crystal  symmetry  functional  E$_{f}$ [eV atom⁻¹]
NbCoP$_{2}$  #194  r2SCAN  -0.8
KNa$_{2}$HS$_{2}$  #186  r2SCAN  -1.0